Calculated properties

| formula | system | theory | remark | Hf 4f7/2 BE shift from the substrate signal [eV] |
|---|---|---|---|---|
| fluorinated monoclinic HfO2(-111), with 18.3 F per nm² | surface Hf atom (bonded to 4 F and O, and to O and C of the adsorbate; 0.2 Å below the adsorbate-free surface's top heavy atom) beside intact adsorbed AlMe2(OiPr), coverage 0.76 per nm² | PBEsol ΔSCF on r2SCAN+rVV10 geometries | its lab check passed, but had no case like this; the surface is metastable, as it has a lower form; a bond of the surface opens; less sure, as electrons probably drifted into a level that the hole pulls down; less sure for a transition metal in a compound | 1.15 |